- unmodified β-Ga₂O₃(010) surface, reaction GaCl3* + THF(g) → GaCl3(THF)* at a top Ga atom (originally bonded to 3 O), lateral cell area of 1.37 nm²: ωB97M-V//r²SCAN+rVV10 (remark: not checked against measurements; a state may be metastable; the surface is metastable, as it has a lower form) ΔE_uptake of the ligand -0.64 eV
- TMS-functionalized α-cristobalite SiO₂(101) with 2.4 O-TMS and 2.4 OH per nm², surface Si atom (bonded to O and 2 C, and to C of the adsorbate; 1.4 Å below the adsorbate-free surface's top heavy atom) beside reacted CH2 (turned into C2H5 (with CH3 from the slab, on Si)), coverage = 0.61/nm2: r²SCAN ΔSCF on r²SCAN+rVV10 geometries (remark: its lab check passed, but had no case like this; one of several forms of this termination; other products may be lower) BE(Si 2p3/2) relative to E_vac of the surface prior to adsorption (single-line experimental calibration) 105.57 eV, Si 2p3/2 binding energy shift relative to the substrate peak -2.27 eV, initial-state term of ΔEB(Si 2p3/2) relative to the substrate line -1.90 eV, Si 2p3/2 final-state shift vs. the substrate line -0.37 eV
- the reaction Mo(CH2CHCH2)Cp(CO)2* → Mo(CH2CHCH2)Cp(CO)* + CO* on Mo(110) precovered with 9.1 CO per nm², 1.75 nm² cell: harmonic transition-state theory on RPBE//rev-vdW-DF2 (remark: any barrier to entering the layer is left out; may be too fast, as any rise to the separated fragments isn't counted) log10 of the reactive sticking probability at 300 °C, assuming no blocking by the layer -34.3
- cubic AlOs (Pm3̄m), freestanding nanowire (growth direction [110], diameter 0.8 nm), longitudinal transport at 300 K, one 16-atom Al₈Os₈ unit per period, from projections onto atom-centered spheres: r²SCAN (remark: partly reconstructed from the ideal cut; magnetic here, unlike the bulk, perhaps spuriously; functionals differ widely on its moments; its moments gain little, and may vanish with more k-points) relative contribution of under-coordinated atoms to the ballistic conductance 97.0 %
- orthorhombic TiSi₂ (Fddd), Cd dopant on a Ti site (Cd_Ti), rich limits from the elemental reference phases or the onset of spontaneous vacancy formation, neglecting secondary compound phases: RPBE on r²SCAN geometries (remark: not checked against measurements) heat of solution of bulk cadmium at the Ti-rich limit 4.01 eV, heat of solution of bulk cadmium at the Si-rich limit 2.47 eV
- amorphous In-Ga oxide (In:Ga = 1:2), O atom (neighbours Ga at 1.88 Å (which has 4 O), Ga at 1.94 Å (4 O), In at 2.23 Å (6 O), In at 2.31 Å (6 O)), defect-free, quenched sample 3, 1 eV broadening, energy scale calibrated to ZnO's measured peak: r²SCAN with half a core hole (remark: such values missed their lab check; a learned potential made the glass) O K-edge onset energy (σ = 0.25 Mb) 533.03 eV, O K-edge XAS centroid (528–548 eV) 538.88 eV, O K-edge XAS peak position (1st of 2 peaks) 534.6 eV, position of the 2nd of 2 oxygen K-edge absorption peaks 537.4 eV
- corundum (Al₂O₃), Ca-C pair (Ca_Al–C_O), net charge +1 e: r²SCAN Bader effective charge of an individual Al atom at a distance of 2.2 Å from the defect center 2.44 e, Bader effective charge of an individual O atom at a distance of 2.2 Å from the defect center -1.35 e, Bader effective charge of an individual Al atom at a distance of 2.4 Å from the defect center 2.44 e, Bader effective charge of an individual O atom at a distance of 2.5 Å from the defect center -1.64 e, Bader effective charge of an individual Al atom at a distance of 2.6 Å from the defect center 2.47 e, Bader effective charge of an individual O atom at a distance of 2.6 Å from the defect center -1.38 e
- amorphous In-Ga mixed oxide with a molar In-to-Ga ratio of 3:1, O atom (bonded to 4 In; 3.48 Å from the defect) at interstitial H (charge +1; as a hydroxyl; nearest metals Ga at 2.2 Å, In at 2.6 Å, In at 3.0 Å, Ga at 3.1 Å and In at 3.2 Å): LAK on r²SCAN geometries (remark: such values missed their lab check; a learned potential made the glass) ¹⁷O NMR quadrupolar coupling parameter C_Q -1.80 MHz